* α-cristobalite SiO2(101) with 4.9 single silanols per nm², reaction O-SiH2(NHtBu)* + O3 → O-SiH(NHtBu)(OOOH)* (oxidant's insertion; following O-H* + SiH2(NHtBu)2 → O-SiH2(NHtBu)* + tBuNH2; the grafted Si is bonded to one O of the surface), 1.63 nm² cell: transition-state theory on HSE06-D3(BJ)//r2SCAN+rVV10 (remark: not checked against measurements; one determinant describes ozone poorly) log10(rate/s⁻¹) per free site from the gas at 1 Torr, 100 °C 0.8, log10(rate/s⁻¹) per free site from the gas at 1 Torr, 200 °C 1.0, log10(rate/s⁻¹) per free site from the gas at 1 Torr, 300 °C 1.2, log10(rate/s⁻¹) per free site from the gas at 1 Torr, 400 °C 1.3, log10 of the rate constant in s⁻¹ from the adsorbed state at 100 °C 8.8, log10 of the rate constant in s⁻¹ from the adsorbed state at 200 °C 9.4